An O atom (bonded to 3 In and 1 Zn; 2.60 Å from the defect) at an O vacancy holding one H (charge +1; as H on metal; the missing O was bonded to 1 In and 2 Zn; nearest metals Zn at 1.8 Å, In at 2.2 Å, Zn at 2.3 Å, In at 2.8 Å and Ga at 3.1 Å) in amorphous InGaZnO4 generated with a cooling rate of 270 K/ps was studied in r2SCAN meta-GGA (remark: such values missed their lab check; a learned potential made the glass; includes a lasting rearrangement of the glass), where its oxygen-17 quadrupolar coupling C_Q equals 1.88 MHz and its EFG asymmetry parameter η equals 0.70.
HCN(a) → CN(a) + H(a) on NiAl(110)-Al/Ni was studied in r2SCAN+rVV10//rev-vdW-DF2 (remark: the same calculation in rev-vdW-DF2 missed its lab check), where its activation energy from the adsorbed reactant equals 1.09 eV and its apparent activation energy relative to the gas-phase reactant equals -0.43 eV.